According to r2SCAN+rVV10, a freestanding HfO$_2$ membrane with (001) faces and 6 cation layers, derived from the antipolar orthorhombic Pbca polymorph (+1.5% biaxially strained bare slab, indexed to a 10.0 × 5.2 × 5.0 Å cell) (remark: not checked against measurements) has a mean bond length of O bound to 2 cations (at the surface) of 1.99 Å, a mean Bader charge of O bound to 2 cations (at the surface) of -1.26 e, a mean bond length of O bound to 3 cations (at the surface) of 2.12 Å, a mean Bader charge of O bound to 3 cations (at the surface) of -1.32 e, a mean bond length of O bound to 4 cations (at the surface) of 2.25 Å and a mean Bader charge of O bound to 4 cations (at the surface) of -1.36 e.

At the r2SCAN+rVV10 level, a free-standing (101) film of 8 cation layers cut from polar orthorhombic (Pca21) ZrO2 (polar axis c, with 1 × (F⁻ added on the positive face and H⁺ added on the negative face) per 37 Å² cell) (remark: not checked against measurements) shows a mean bond length of O bound to 2 cations (at the polarization's negative face) of 1.98 Å, a mean Bader charge of O bound to 2 cations (at the polarization's negative face) of -1.25 e, a mean bond length of O bound to 3 cations (at the polarization's negative face) of 2.16 Å, a mean Bader charge of O bound to 3 cations (at the polarization's negative face) of -1.32 e, a mean bond length of OH bound to 2 cations (at the polarization's negative face) of 2.25 Å and a mean Bader charge of OH bound to 2 cations (at the polarization's negative face) of -0.72 e.

According to r2SCAN+rVV10, a t-Hf$_{0.5}$Zr$_{0.5}$O$_2$ (112) slab in vacuum (P42/nmc, 8 cation layers) (indexing cell: 3.6 × 3.6 × 5.2 Å, cation order: alternating Hf/Zr planes, surface cell: 1×2, adsorbates: none) (remark: not checked against measurements; the film left that phase as it relaxed, and what it became depends on the search) has a mean bond length of O bound to 2 cations (at the surface) of 2.00 Å, a mean Bader charge of O bound to 2 cations (at the surface) of -1.26 e, a mean bond length of O bound to 3 cations (at the surface) of 2.11 Å and a mean Bader charge of O bound to 3 cations (at the surface) of -1.31 e.

According to r2SCAN+rVV10, a (001)-cut slab of alpha-PbO$_2$-type TiO$_2$ (Pbcn) with 3 cationic layers and vacuum on both sides (indexing cell: 4.5 × 5.5 × 4.9 Å, adsorbates: none) (remark: not checked against measurements) has a mean bond length of O bound to 2 cations (at the surface) of 1.85 Å, a mean Bader charge of O bound to 2 cations (at the surface) of -1.09 e, a mean bond length of O bound to 3 cations (at the surface) of 2.02 Å and a mean Bader charge of O bound to 3 cations (at the surface) of -1.22 e.

According to r2SCAN+rVV10, a (100)-cut slab of alpha-PbO$_2$-type GeO$_2$ (Pbcn) with 8 cationic layers and vacuum on both sides (indexing cell: 4.3 × 5.3 × 4.8 Å, adsorbates: none) (remark: not checked against measurements) has a mean bond length of O bound to 2 cations (at the surface) of 1.79 Å, a mean Bader charge of O bound to 2 cations (at the surface) of -1.16 e, a mean bond length of O bound to 3 cations (at the surface) of 1.89 Å and a mean Bader charge of O bound to 3 cations (at the surface) of -1.29 e.

According to r2SCAN+rVV10, a substrate-free (010) film of beta-Ga$_2$O$_3$ (C2/m) made up of 7 cationic layers (indexing cell: 12.2 × 3.0 × 5.8 Å, adsorbates: none) (remark: not checked against measurements; it may have no barrier to the lower form; only metastable) has a mean bond length of O bound to 2 cations (at the face with the lower vacuum level) of 1.80 Å, a mean Bader charge of O bound to 2 cations (at the face with the lower vacuum level) of -1.21 e, a mean bond length of O bound to 3 cations (at the face with the lower vacuum level) of 1.93 Å and a mean Bader charge of O bound to 3 cations (at the face with the lower vacuum level) of -1.24 e.

At the r2SCAN+rVV10 level, a free-standing (110) film of 3 cation layers cut from α-PbO2-type (Pbcn) SnO2 (indexed on a 4.7 × 5.7 × 5.2 Å cell, bare) (remark: not checked against measurements) shows a mean bond length of O bound to 2 cations (at the surface) of 2.00 Å, a mean Bader charge of O bound to 2 cations (at the surface) of -1.19 e, a mean bond length of O bound to 3 cations (at the surface) of 2.06 Å and a mean Bader charge of O bound to 3 cations (at the surface) of -1.27 e.